First-principles data

We ran r²SCAN on TmPd2In (Fm-3m) and found that its crystal density is 11.08 g/cm3, its energy relative to competing phases is -36 meV/atom and its DOS at the Fermi level is 0.45 per eV per atom. We ran r2SCAN+rVV10 on CuIn3Sb2Te2 (C2) and found that its crystal density is 5.80 g/cm3, its energy relative to competing phases is 22 meV/atom and its cohesive energy per atom is 3.06 eV per atom.